{"formula": "Mo1 Tc2 Zr1", "sg": "No. 225", "xc": "DFT-PBEsol", "atomic volume [Å³/atom]": 15.8}
{"formula": "ZnBe2S3", "sg": "Cc", "xc": "DFT-HSE06", "calculated E_g^dir [eV]": 4.36}
{"formula": "Al1 In1 O6 W1", "sg": "No. 102", "xc": "DFT-HSE06", "E_form [eV/atom]": -2.22}
{"formula": "Br2 Mo2 S1", "sg": "No. 63", "xc": "r2SCAN+rVV10", "atomic volume [Å³/atom]": 23.0}
{"formula": "Al1 Cu1 P4 Si2", "sg": "No. 82", "case": "temperature: 300", "xc": "DFT-r2SCAN", "lattice contribution to the thermal conductivity at 300 K, maximized over direction (Boltzmann equation, r2SCAN functional) [W/m·K]": 32.54, "lowest directional κ_L at 300 K (r2SCAN, phonon BTE) [W/m·K]": 29.88, "anisotropy factor κ_lat(max)/κ_lat(min) at T = 300 K from the BTE with the r2SCAN meta-GGA": 1.09, "isotopically pure average lattice thermal conductivity at 300 K (r2SCAN, BTE) [W/m·K]": 32.03, "average relative linewidth ⟨Γ/ω⟩ at 300 K from the r2SCAN phonon Boltzmann equation [%]": 0.6, "wave-like tunneling fraction of the lattice thermal conductivity at 300 K from the Boltzmann transport equation with r2SCAN [%]": 0.0}
{"formula": "Sb1 Te5 Y2", "sg": "No. 38", "xc": "DFT-PBEsol", "atomic volume [Å³/atom]": 28.9}
{"formula": "ilmenite-type CaPbO3", "xc": "DFT-r2SCAN", "calculated Kane parameter E_p for the transition across the lowest direct bandgap [eV]": 0.47, "calculated absorption onset offset E_onset − E_g [eV]": 0.27}
{"formula": "Mo1 Sc2 Tc7 Zr2", "sg": "No. 8", "xc": "DFT-r2SCAN", "atomic volume [Å³/atom]": 17.0}
{"formula": "Ni12 P7 Zr2", "sg": "No. 174", "xc": "r2SCAN, for the best-conducting or the mean polarisation", "remark": "above a zero of ε1 at 0.12 eV that is too damped to count", "lowest plasmon energy (best-conducting or mean polarization) [eV]": 21.26}
{"formula": "CaMgCu3Zn", "sg": "P-6m2", "xc": "DFT-r2SCAN", "density [g/cm^3]": 5.30, "ΔE vs. competing phases [meV/atom]": 68, "atomisation energy per atom [eV/atom]": 2.93, "DOS at E_F [per eV per atom]": 0.37}
{"formula": "HgSi2O4", "sg": "Imma", "xc": "DFT-PBE", "density of states effective mass of holes m_dh [m_0]": 3.49, "separation ΔE between the top valence band and the next lower band at the hole band edge [eV]": 2.40, "smallest energy separation to the next band among states near the valence band maximum [eV]": 2.03}
{"formula": "Ba1 K1 O4 Ta1", "sg": "No. 107", "xc": "DFT-r2SCAN", "atomic volume [Å³/atom]": 15.6}
{"formula": "Mo1 O4 Sn1", "sg": "No. 198", "xc": "DFT-r2SCAN", "net magnetic moment μ [Bohr magnetons per atom]": 0.00}
{"formula": "C1 Cs1 N4 O2", "sg": "No. 2", "xc": "DFT-HSE06", "calculated E_g^dir [eV]": 2.69}
{"formula": "Cl2 I1 Rb1", "sg": "No. 166", "xc": "r2SCAN with spin-orbit coupling", "VBM spin splitting (r2SCAN) [meV]": 0.000, "α_R (VBM, r2SCAN) [eV Å]": 0.00, "spin splitting at the bottom of the conduction band with the r2SCAN meta-GGA [meV]": 0.000, "α_R (CBM, r2SCAN) [eV Å]": 0.00, "valley splitting Δ_v of the valence band edge at the r²SCAN level [meV]": 0.000}
{"formula": "C1 Ge1 Li1 N3", "sg": "No. 156", "xc": "DFT-r2SCAN", "density [g/cm^3]": 3.39, "ΔE vs. competing phases [meV/atom]": 177, "atomisation energy per atom [eV/atom]": 4.78}
{"formula": "Lu2NiPd", "sg": "Fm-3m", "xc": "DFT-r2SCAN", "atomic volume [Å³/atom]": 18.8}
{"formula": "Al1 Si1 Yb1", "sg": "No. 63", "xc": "DFT-r2SCAN", "bulk resistivity at room temperature [micro-ohm cm]": 22.3}
{"formula": "Cu3Ge", "sg": "Pnma", "case": "no spin", "xc": "DFT-r2SCAN", "atomic volume [Å³/atom]": 12.5}
{"formula": "As1 B2 Na1 O6", "sg": "No. 148", "xc": "DFT-r2SCAN", "density [g/cm^3]": 3.68, "ΔE vs. competing phases [meV/atom]": 28, "atomisation energy per atom [eV/atom]": 5.42}
{"formula": "Al1 O1 Ti2", "sg": "No. 166", "xc": "DFT-r2SCAN", "E_form [eV/atom]": -1.50}
{"formula": "ScTi2AlC", "sg": "P4/mbm", "xc": "r2SCAN+rVV10", "ΔE vs. competing phases [meV/atom]": 34, "DOS at E_F [per eV per atom]": 0.66}
{"formula": "CsSnCl3", "sg": "R3m", "xc": "r2SCAN+rVV10", "net magnetic moment μ [Bohr magnetons per atom]": 0.00}
{"formula": "Rb3Ta(O2)4", "sg": "I-42m", "xc": "DD-r2SCANH with spin-orbit coupling", "calculated band gap [eV]": 7.91}